{"compound": "InMe3 adsorbed on a free monolayer of MoS2, with one top S in 16 missing", "system": "molecular adsorption, coverage 0.72 nm⁻²", "method": "r2SCAN+rVV10", "shortest interfacial In-S bond, adsorbate In to substrate S [Å]": 2.95, "largest In-C bond length change upon adsorption [Å]": 0.012}
{"compound": "the reaction Al(CH3)2* + RhF6* → Al(CH3)2F* + RhF5* on Rh(111)", "method": "harmonic transition-state theory on rev-vdW-DF2", "remark": "this method missed its lab check on barriers; the saddle is only one stage's, and another may be higher; a lower minimum lies just before the saddle; DFT didn't follow the whole path", "log10 of the forward reaction rate per site in s⁻¹ at unit coverages and 200 °C": 13.0, "log10 of the forward reaction rate per site in s⁻¹ at unit coverages and 300 °C": 13.0, "log10 of the forward reaction rate per site in s⁻¹ at unit coverages and 400 °C": 13.0}